At the HSE level, a Se-for-O substitution in rutile VO2 (P42/mnm) (Se doping level: 12.5%) shows a net spin moment of the cell of 4 μB and a largest spin moment on one atom of 1.119 μB.
According to PBEsol+SOC, a Pt-for-Ga substitution in chalcopyrite AgGaS2 (I-42d) (1 out of 8) (remark: doubtful: the moment doesn't fit the electron count, so bands are partly filled on this k-mesh) has a net spin moment of the cell of 1.26 μB, a largest spin moment on one atom of 0.424 μB and a largest orbital moment on one atom, in size of 0.275 μB.
According to GGA-PBEsol, a Cd-for-Sc substitution in thortveitite-type Sc2Ge2O7 (1 out of 6) has a net spin moment of the cell of 1 μB and a largest spin moment on one atom of 0.131 μB.
According to MS-B86bl, Pd substituting for V in TaVO5 (Pnma) (1 in 4) (remark: doubtful: the moment doesn't fit the electron count, so bands are partly filled on this k-mesh) has a net spin moment of the cell of 1.502 μB and a largest spin moment on one atom of 0.524 μB.
At the r2SCAN+rVV10 level, an O-for-F substitution (next to 6 F and 3 La) in trigonal LaF3 (1 out of 54) shows a net spin moment of the cell of 1 μB and a largest spin moment on one atom of 0.908 μB.
At the r²SCAN level, a neutral Pd vacancy (site 3 of 5) in tetragonal NbFePd14 (P4/mmm) (32 atoms/cell) (remark: doubtful) shows a net spin moment of the cell of 9.438 μB.
At the LDA level, a neutral Sr vacancy (site 1 of 2) in monoclinic Sr2CaSnTe4 (P2/m) (32 atoms/cell) shows a net spin moment of the cell of 0.002 μB and a largest spin moment on one atom of 0.000 μB.
At the HSE level, a neutral In vacancy (site 1 of 3) in triclinic In3AlAs2Sb2 (P1) (32 atoms/cell) (remark: doubtful) shows a net spin moment of the cell of 0.499 μB and a largest spin moment on one atom of 0.147 μB.
At the OFR2 level, a W-for-Cu substitution in cubic CuBC4N4 (P-43m) (1 out of 4) shows a net spin moment of the cell of 1 μB and a largest spin moment on one atom of 0.264 μB.
At the SCAN+rVV10 level, Br substituting for S (site 4 of 8) in WMo4S8Se2 (Cm) (1 in 24) shows a net spin moment of the cell of 1.003 μB and a largest spin moment on one atom of 0.408 μB.
According to r²SCAN, a Se-for-Bi substitution in hexagonal Bi2Si3O9 (P63/m) (1 out of 4) has a net spin moment of the cell of 1 μB and a largest spin moment on one atom of 0.302 μB.
At the PBEsol+D3(BJ) level, a Mg-for-In substitution in tetragonal InGaAl2N4 (P-42c) (1 out of 4) (remark: doubtful: the moment doesn't fit the electron count, so bands are partly filled on this k-mesh) shows a net spin moment of the cell of 0.885 μB and a largest spin moment on one atom of 0.121 μB.